Computed values

- hydroxylated (101) face of α-cristobalite (SiO2) bearing 4.9 Q³ silanols per nm², etch step (*CH2)SiF(CH3)2 + HF(g) → *CH3 + SiF2(CH3)2(g) (HF breaking the last Si-C back bond), cell area 1.63 nm²: rev-vdW-DF2//r²SCAN+rVV10 (remark: not checked against measurements) adsorption energy before reaction (negative if bound) -0.34 eV, reaction energy (from the separated reactants to the separated products) -1.10 eV, reaction energy (from the separated reactants to the adsorbed products, before desorption) -1.46 eV, desorption energy of the gaseous product 0.36 eV
- clean germanium (111) surface with a 2×2 array of adatoms, reaction H2S(g) → SH* + H* (dissociative adsorption; SH goes to the Ge adatom and H to the Ge rest atom) at an adatom and the nearest rest atom (bare Ge and bare Ge), 1.66 nm² supercell: r²SCAN+rVV10 (remark: not checked against measurements) adsorption energy before reaction (negative if bound) -0.31 eV, reaction energy (from the separated reactants to the product) -1.17 eV